At the HSE06 hybrid DFT level, a Bi atom occupying a Se lattice site in ordered GeSe0.25S0.75 (space group P-1) (chemically ordered alloy) shows a d_NN(Bi–Ge) at q = +1 of 2.77 Å, a bismuth displacement from the lattice site in the +1 charge state of 0.30 Å, a d_NN(Bi–Ge) at q = 0 of 2.75 Å, a bismuth displacement from the lattice site in the 0 charge state of 0.02 Å, a d_NN(Bi–Ge) at q = -1 of 2.73 Å and a bismuth displacement from the lattice site in the -1 charge state of 0.21 Å.